Q: What does r2SCAN+U+rVV10 give for NiRh2F11 (Iba2, No. 45)?
A: The magnetisation μ0M is 0.31 T.

Task: estimate the r2SCAN+U+rVV10 result for Cs6Co3Br14 (P1).
Answer: magnetisation μ0M 0.094 T and spin polarization P at the Fermi energy 90 %

Q: What does r2SCAN give for BaCuO2 (P63/mmc, No. 194)?
A: The magnetisation μ0M is 0.13 T.

Q: What does r2SCAN give for Ag2HgHF6 (Pc)?
A: The magnetisation μ0M is 0.080 T.

Task: estimate the r2SCAN+rVV10 result for NpNCl (R-3m, No. 166).
Answer: magnetisation μ0M 0.59 T

Q: What does r2SCAN give for Cs2LiMn(CN)6 (C2/m, No. 12)?
A: The magnetisation μ0M is 0.079 T.

Task: estimate the r2SCAN+U result for TlV4O10 (P-1, No. 2).
Answer: magnetisation μ0M 0.057 T

Q: What does r2SCAN give for NaFeIO6 (P312, No. 149)?
A: The magnetisation μ0M is 0.21 T.

Q: What does r2SCAN give for Ti5CrMn4 (P4/mmm)?
A: The magnetisation μ0M is 0.20 T and the spin polarization P at the Fermi energy is -68 %.

Q: What does r2SCAN+U give for Co3Cr3Te2O16 (Cm, No. 8)?
A: The magnetisation μ0M is 0.32 T.

Q: What does r2SCAN give for NiAs2O (C2/m)?
A: The magnetisation μ0M is 0.17 T and the spin polarization P at the Fermi energy is 73 %.

Task: estimate the r2SCAN result for Rb2LiHg3F12 (R-3).
Answer: magnetisation μ0M 0.12 T

Task: estimate the r2SCAN+U result for K2Cu3RhF12 (P-1).
Answer: magnetisation μ0M 0.088 T

Q: What does r2SCAN+rVV10 give for Rb2HgUCl6 (P21/m, No. 11)?
A: The magnetisation μ0M is 0.069 T.

Q: What does r2SCAN give for Li4SnOsO6 (C2, No. 5)?
A: The magnetisation μ0M is 0.20 T.

Q: What does r2SCAN give for SrFeN2 (P21/c, No. 14)?
A: The magnetisation μ0M is 0.18 T and the spin polarization P at the Fermi energy is 21 %.

Q: What does r2SCAN give for Ti2CoAl (I4/mmm, No. 139)?
A: The magnetisation μ0M is 0.12 T and the spin polarization P at the Fermi energy is 42 %.

Q: What does r2SCAN+U give for Mn3AlO6 (P-1)?
A: The magnetisation μ0M is 0.59 T and the spin polarization P at the Fermi energy is 100 %.

Task: estimate the r2SCAN+rVV10 result for (O2)RhF6 (P-1).
Answer: magnetisation μ0M 0.098 T and spin polarization P at the Fermi energy -100 %